According to rev-vdW-DF2, MoO2Br2 on Mo(321) with 5.4 preadsorbed Al atoms per nm² (in-plane cell area 1.11 nm²) (remark: it may split as it lands) has a shortest bond from adsorbate Mo to surface Mo of 2.59 Å, a shortest bond from adsorbate Mo to surface Al of 2.77 Å, a shortest bond from adsorbate Br to surface Mo of 2.65 Å, a shortest bond from adsorbate O to surface Al of 1.83 Å, a shortest bond from adsorbate O to surface Mo of 2.40 Å and a longest Mo-Br bond length within the adsorbate of 2.65 Å.